Computed values

Task: estimate the ωB97X-D3(BJ) result for gaseous BrF3⁻ (doublet, anion of: bromine trifluoride).
Answer: net Hirshfeld charge on the Br atom 0.15 e, Hirshfeld q_min(F) -0.40 e, most positive Hirshfeld charge on a single F atom -0.38 e, Hirshfeld atomic spin population of bromine 0.48, min. Hirshfeld spin on one F atom 0.03 and maximum Hirshfeld spin population on a single F atom 0.45

Task: estimate the ωB97X-D3(BJ) result for gaseous BrCN (name: cyanogen bromide).
Answer: net Hirshfeld charge on the Br atom 0.17 e, net Hirshfeld charge on the C atom 0.04 e and net Hirshfeld charge on the N atom -0.22 e

Q: What does ωB97X-D3(BJ) give for gaseous BrCl (name: bromine monochloride)?
A: The net Hirshfeld charge on the Br atom is 0.04 e and the net Hirshfeld charge on the Cl atom is -0.04 e.

Q: What does ωB97X-D3(BJ) give for gaseous HBr (name: hydrogen bromide)?
A: The net Hirshfeld charge on the Br atom is -0.11 e and the net Hirshfeld charge on the H atom is 0.11 e.

Task: estimate the ωB97X-D3(BJ) result for gaseous BrF2⁻ (singlet, anion of: bromine difluoride).
Answer: net Hirshfeld charge on the Br atom -0.13 e and Hirshfeld atomic charge of each F -0.44 e